| crystal | space group | system | method | work function Φ [eV] |
|---|---|---|---|---|
| (110)-oriented CoPdAs6 surface | C2/m | film 8.9 angstroms in thickness | HSE06 hybrid DFT | 4.86 |
| (10-11)-oriented NiAu4Sn10 surface | R-3m | film 7.9 angstroms in thickness | WC | 4.22 |